Computed values

Within DFT-r2SCAN, HfO₂ in the monoclinic P21/c structure, Ca content 3.12% of cation sites, oxygen-vacancy content 1.56% compensating and 3.12% uncompensated, per oxygen site (zero stress, one Hf₃₁CaO₆₁ special quasirandom structure (SQS)) (remark: not checked against measurements; a structure wasn't relaxed in its final electronic state) is found to have a shortest pseudocubic lattice parameter of 5.115 Å, a second-longest pseudocubic lattice parameter of 5.178 Å and a longest pseudocubic axis of 5.295 Å. the solution-phase oxidation by HO₂⁻ of the Si–Ge linkage in Si(GeH₃)(SiH₃)(OH)–GeH₃ (a cluster mimicking SiGe, with water as solvent) (3 additional explicit water molecules, 1 M etchant, stepwise oxidation) was studied in r²SCAN-D4/SMD//B3LYP-D4 (remark: this method missed its lab check; ωB97M-V's barriers for Ge and SiGe are far above those from measured etch rates), where its free energy of activation ΔG_act (25 °C, max. rise from reactants or any prior minimum) equals 38.3 kJ/mol and its log10 k (Eyring, per bond, k in s⁻¹, 25 °C, 1 M etchant) equals 6.1. Within DFT-r2SCAN, Sn on Si's site next to interstitial Li in diamond cubic Si (space group Fd-3m) (charge +1, C2v symmetry) is found to have an average distance between the defect Li and its 4 neighbouring Si atoms in a supercell of 64 lattice sites sampled at a single k-point of 2.458 Å and a total magnetic moment (spin contribution) of 0 μB. The (Sn_Ge + Liᵢ) complex in Ge (germanium) (at the measured lattice, charge +1, C2v symmetry, local vibrational mode: the 3rd highest of 3) was studied in DFT-HSE06, where its harmonic frequency calculated in the 64-atom host supercell with one k-point equals 348 cm-1. A Zn atom (bonded to 4 O; 3.36 Å from the defect) at an O vacancy (charge +2; the missing O was bonded to 2 Ga and 1 Zn; nearest metals Zn at 2.1 Å, Ga at 2.4 Å, Zn at 2.9 Å, Ga at 2.9 Å and In at 3.1 Å) in InGaZnO₄ in the amorphous phase was studied in LAK on r²SCAN geometries (remark: such values missed their lab check; a learned potential made the glass), where its nuclear quadrupole coupling constant C_Q of ⁶⁷Zn equals -17.3 MHz. Within HSE06-D3(BJ)//r²SCAN+rVV10, the reaction (O)2AlCl* + H2O → (O)2Al(OH)* + HCl (co-reactant's ligand exchange; following O-H* + AlCl3 → O-AlCl2* + HCl and then O-H* + O-AlCl2* → (O)2AlCl* + HCl; the grafted Al is bonded to two O and one OH of the surface) on amorphous SiO2 with 4.1 OH per nm² (1.45 nm² cell) (remark: r2SCAN+rVV10 missed its lab check on barriers; a lower path may exist; no saddle was found; one patch of a glass that a learned potential made) is found to have an activation energy from the adsorbed state of 1.86 eV and an overall energy barrier including desorption (largest rise from any state to a subsequent one) of 1.86 eV. Within DFT-r2SCAN, an O atom (bonded to 3 In and 1 Zn; to 4 In without the defect; 2.80 Å from the defect) at an O vacancy (charge +2; the missing O was bonded to 1 In and 2 Zn; nearest metals In at 2.2 Å, Zn at 2.3 Å, Zn at 2.5 Å, In at 3.2 Å and In at 3.7 Å) in non-crystalline In-Zn oxide of metal composition In:Zn = 5:1 (remark: such values missed their lab check; a learned potential made the glass; the sign means little, as η is near 1) is found to have an oxygen-17 quadrupolar coupling C_Q of 3.06 MHz and an EFG asymmetry parameter η of 0.96. Within DFT-r2SCAN, diffusion of the Ti vacancy along the Σ3 (111)[1-10] symmetric tilt grain boundary in rock-salt TiN (remark: not checked against measurements) is found to have a migration energy along [11̄0] of 3.26 eV, a migration energy along [112̄] of 3.26 eV, a migration barrier along the easiest direction, referenced to bulk of -0.61 eV and a migration barrier in the easiest direction minus the bulk's, plus the segregation energy of -0.50 eV. Within r²SCAN+rVV10, a free-standing (101) film of 6 cation layers cut from tetragonal (P42/nmc) Hf0.5Zr0.5O2 (indexed on a 3.6 × 3.6 × 5.2 Å cell, Hf and Zr in alternate planes, with 2 H2O taken up on each face, doped with 2 N for O and 1 O vacancy per 45 Å² cell, dopants in the middle layers) (remark: not checked against measurements; sensitive to the arrangement of H) is found to have an average bond-vector distortion on doping, cation layer 1 counted from the higher-vacuum-level face of the undoped film of 0.20 Å, an average bond-vector distortion on doping, cation layer 2 counted from the higher-vacuum-level face of the undoped film of 0.43 Å, an average bond-vector distortion on doping, cation layer 3 counted from the higher-vacuum-level face of the undoped film of 0.44 Å, an average bond-vector distortion on doping, cation layer 4 counted from the higher-vacuum-level face of the undoped film of 0.10 Å, an average bond-vector distortion on doping, cation layer 5 counted from the higher-vacuum-level face of the undoped film of 0.03 Å and an average bond-vector distortion on doping, cation layer 6 counted from the higher-vacuum-level face of the undoped film of 0.01 Å. Si–N bond cleavage in Si(NH₂)₂F-N(SiH₃)₂ (a silicon nitride cluster model) by OH⁻ with N(CH₃)₄⁺ in aqueous solution (microsolvated by 3 additional H2O, c(preassociated etchant) = 1 mol/L, associative path) was studied in LC-ωPBE-D3(BJ)/SMD//B3LYP-D4 (remark: this method missed its lab check; the change with temperature is unreliable; ωB97M-V's Si-N barriers are far below those from measured etch rates), where its log₁₀(k_TST/s⁻¹) per bond (80 °C, [preassociated etchant] = 1 M) equals 4.1. the reaction GeH₃-OH + F⁻ (Ge–O cleavage, aq) (3 additional explicit water molecules, 1 M etchant, associative mechanism) was studied in LC-ωPBE-D3(BJ)/SMD//B3LYP-D4 (remark: this method missed its lab check; rough, as its top isn't a saddle), where its log10 k (Eyring, per bond, k in s⁻¹, 25 °C, 1 M etchant) equals -3.3. Within RPBE on rescaled r²SCAN geometries, a free-standing 1.23 nm thick (11-20) film of Cu2Al3 (space group P-3m1) (6 atomic layers, 300 K, current along [0001]) (remark: not checked against measurements) is found to have a ballistic conductance per width G/W at -0.2 eV relative to the Fermi level of 8.45 G₀/nm, a ballistic conductance per width G/W at -0.1 eV relative to the Fermi level of 8.25 G₀/nm, a ballistic conductance per width G/W at +0.1 eV relative to the Fermi level of 8.62 G₀/nm and a ballistic conductance per width G/W at +0.2 eV relative to the Fermi level of 8.76 G₀/nm. N on O's site near the interface of amorphous Al2O3 on amorphous InGaZn4O7 (1.0 Å into the amorphous InGaZn4O7 from interface 1, at a site bonded to 1 Al + 2 Ga + 1 Zn) was studied in TASK (remark: one site in one model; the glass itself may hold the carrier; includes a wider rearrangement of the stack; the same calculation in HSE06 missed its lab check), where its (+2/-1) charge transition level above the VBM of amorphous InGaZn₄O₇ equals 0.30 eV. An O atom (bonded to 3 Al at 1.73 to 2.03 Å; 3.3 Å from the defect's centre; 2.5 Å into the amorphous Al2O3 from the interface) at a Si dangling bond (backed by two Si and one O) (charge -1; 0.6 Å into the Si from the interface) in a stack of Al2O3 on Si(001) was studied in r²SCAN ΔSCF on HSE06 geometries (remark: atoms' shifts narrowly missed their lab check; one small model of the interface), where its XPS binding-energy shift of O 1s from the same atom's defect-free value equals -0.35 eV. Within r²SCAN on HSE06 geometries, the (N_P + Vac_P) complex in InP (indium phosphide) (charge 0, spin 1/2, about C1 symmetry, nucleus: P with 4 In at 2.54 to 2.64 Å, 2.64 Å from the atom with the most spin, mean of 2 alike) (remark: this charge is never the stable one; the isotropic part lacks core polarization) is found to have an A_iso(³¹P) of 174 MHz and a dipolar ³¹P hyperfine coupling T (A∥ = A_iso + 2T) of 20.0 MHz. Within rev-vdW-DF2, the decomposition of adsorbed SiI to I and Si adatoms over cobalt/silicon-terminated CoSi₂(110) (remark: not checked against measurements) is found to have a reaction energy with each species adsorbed separately of 0.08 eV.